Calculated properties

tetragonal CaRh2Ge2 (P4/nmm), neutral Rh vacancy (4-fold site), 30-atom simulation cell
functional: SG4
mean density of states in a window of roughly ±0.4 eV centred on EF: 0.483 states/eV per atom

tetragonal MnNiN2(110) (I-42d), film 7.5 angstroms in thickness
functional: MACE-MPA-0 (machine-learned potential)
surface energy per unit area: 0.7 J m-2

orthorhombic Ga3Al2P3Sb2(100) (Imm2), film 8.1 angstroms in thickness
functional: HISS
remark: doubtful: it includes the strain energy of another functional's geometry
surface energy per unit area: 0.8 J m-2

Ti3MoSi4 (Cmc21), neutral B interstitial, 32-atom cell
functional: r²SCAN
largest host-atom relaxation distance: 0.270 Å

orthorhombic Al2PSb (Pmn21)
functional: PET-OMAD-S (machine-learned potential)
Debye temperature derived from elastic moduli: 344.3 K

SrBiSe2F, 2D sheet
functional: r²SCAN
remark: doubtful: the cell's symmetry or starting geometry may have kept it from a lower structure
ionization potential (IP): 5.4 eV

orthorhombic Yb2Ni4As3P (Amm2)
functional: GGA-PBEsol
remark: doubtful: it relaxed to a cell whose proportions differ from the given one's by over 8%
vL (polycrystal): 4.543 km/s
transverse wave speed cT in a polycrystalline solid: 2.395 km/s
Debye temperature derived from elastic moduli: 323.3 K

tetragonal RbCaF3(101) (P4/mbm), film 14.5 angstroms in thickness
functional: PBEsol+D3(BJ)
ionization potential (IP): 7.5 eV

monoclinic Ag5Al7 (Pm), neutral C interstitial defect, 24-atom simulation cell
functional: r²SCAN
largest host-atom relaxation distance: 0.308 Å

triclinic BiI (P-1), neutral I vacancy (site 3 of 4), 32-atom simulation cell
functional: r2SCAN+D3(BJ)
total magnetization of the cell: 1 μB
maximum local spin moment: 0.408 μB

hexagonal KCdCO3F (P-6c2), substitutional N impurity at the O site, substituted fraction x = 1/18
functional: DFT-LDA
total magnetization of the cell: 1 μB
maximum local spin moment: 0.653 μB

SrSnS2 (Pmn21), (100) surface, 10.4 Å film
functional: HSE12
remark: doubtful: it includes the strain energy of another functional's geometry
surface energy per unit area: 0.6 J m-2